{"compound": "La3Sb5V", "space_group": "#193", "method": "PET-OMat-S (machine-learned potential)", "polycrystalline shear modulus in the Voigt-Reuss-Hill approximation [GPa]": 29.49, "Hill Young's modulus EH [GPa]": 75.56, "elastic modulus C11 [GPa]": 99.53, "elastic modulus C12 [GPa]": 44.29, "elastic modulus C13 [GPa]": 31.16, "elastic modulus C33 [GPa]": 105.3}
{"compound": "Cs2S4ScY", "space_group": "#164", "method": "r²SCAN", "polycrystalline shear modulus in the Voigt-Reuss-Hill approximation [GPa]": 28.40, "Hill Young's modulus EH [GPa]": 71.04, "elastic modulus C11 [GPa]": 85.03, "elastic modulus C12 [GPa]": 29.18, "elastic modulus C13 [GPa]": 25.38}
{"compound": "AlLa2Te", "space_group": "#166", "method": "SevenNet-l3i5 (machine-learned potential)", "remark": "doubtful: it relaxed to a cell whose proportions differ from the given one's by over 8%", "polycrystalline shear modulus in the Voigt-Reuss-Hill approximation [GPa]": 17.45, "Hill Young's modulus EH [GPa]": 45.96, "elastic modulus C11 [GPa]": 63.15, "elastic modulus C12 [GPa]": 23.03, "elastic modulus C13 [GPa]": 36.93, "elastic modulus C33 [GPa]": 57.37}
{"compound": "Ag2HgSnSTe3", "space_group": "Cc", "method": "PET-OMAD-S (machine-learned potential)", "polycrystalline shear modulus in the Voigt-Reuss-Hill approximation [GPa]": 12.50, "Hill Young's modulus EH [GPa]": 34.23, "polycrystalline Poisson's ratio ν (Hill average)": 0.369, "aggregate compressional wave velocity VP [km s⁻¹]": 3.050, "transverse elastic wave velocity in the polycrystal [km s⁻¹]": 1.389, "ΘD (elastic) [K]": 149.3}